First-principles data

Task: estimate the LDA result for CAtN (space group R3m) (remark: without LO-TO splitting).
Answer: highest Γ-point phonon frequency 2194 cm⁻¹